According to PET-OMat-S (machine-learned potential), ordered W0.5Mo0.5N (space group P6_3/mmc) has a single-crystal elastic constant C44 of 221.2 GPa, a ν (Hill average) of 0.254, a longitudinal wave speed cL in a polycrystal of 7.247 km s⁻¹, a transverse wave speed cT in a polycrystalline solid of 4.160 km s⁻¹ and a Debye temperature from elastic constants of 634.5 K.

At the PET-OMAD-S (machine-learned potential) level, CSi9 (space group R3m) shows a single-crystal elastic constant C44 of 48.05 GPa, a ν (Hill average) of 0.269, a theoretical Vickers hardness (Hv, empirical model) of 8.022 GPa, a longitudinal wave speed cL in a polycrystal of 8.291 km s⁻¹, a transverse wave speed cT in a polycrystalline solid of 4.662 km s⁻¹ and a Debye temperature from elastic constants of 589.4 K.

According to PBE+D3(BJ), In2TeSe (space group R3m) has a single-crystal elastic constant C44 of 11.85 GPa.

According to PBEsol+D3, Sr3PbF8 (space group Pm-3m) has a single-crystal elastic constant C44 of 30.86 GPa, a ν (Hill average) of 0.325, a longitudinal wave speed cL in a polycrystal of 4.839 km s⁻¹, a transverse wave speed cT in a polycrystalline solid of 2.466 km s⁻¹ and a Debye temperature from elastic constants of 327.2 K.

At the PET-OMAD-S+D3(BJ) (machine-learned potential) level, Sc2SeTe2 (space group R3m) shows a single-crystal elastic constant C44 of 21.79 GPa and a ν (Hill average) of 0.240.

At the PBEsol level, LuTe (space group Fm-3m) (in the unit cell of LuSe) shows a single-crystal elastic constant C44 of 2.55 GPa and a ν (Hill average) of 0.381.

According to PET-OMat-S (machine-learned potential), Ti7CN6 (space group R-3m) has a single-crystal elastic constant C44 of 172.2 GPa, a ν (Hill average) of 0.251, a longitudinal wave speed cL in a polycrystal of 9.589 km s⁻¹, a transverse wave speed cT in a polycrystalline solid of 5.529 km s⁻¹ and a Debye temperature from elastic constants of 856.9 K.

At the GFN1-xTB (tight binding) level, AlGa3P3N (space group R3m) shows a single-crystal elastic constant C44 of 32.32 GPa, a ν (Hill average) of 0.277, a theoretical Vickers hardness (Hv, empirical model) of 5.725 GPa, a longitudinal wave speed cL in a polycrystal of 5.839 km s⁻¹, a transverse wave speed cT in a polycrystalline solid of 3.245 km s⁻¹ and a Debye temperature from elastic constants of 397.9 K.